Simulation summary

## a-InGaZnO4 obtained at a quenching rate of 270 K ps⁻¹, O atom (bonded to 1 In, 1 Ga and 1 Zn; to 2 In, 1 Ga and 1 Zn without the defect; 2.36 Å from the defect) at an O vacancy holding two H (charge +2; as one H on metal and a hydroxyl; the missing O was bonded to 2 Ga and 1 Zn; nearest metals Ga at 1.8 Å, Zn at 1.9 Å, Ga at 2.4 Å, In at 2.8 Å and Zn at 3.6 Å)
HSE06 on r²SCAN geometries results
remark: such values missed their lab check; a learned potential made the glass; includes a lasting rearrangement of the glass
quadrupole coupling C_Q of ¹⁷O: 4.39 MHz